Simulation summary

- Be₁₃Al₂Si₁₃P₂₈ (P1): LAK density ρ 2.42 g cm⁻³, signed distance to the hull of all other phases (positive above) 25 meV/atom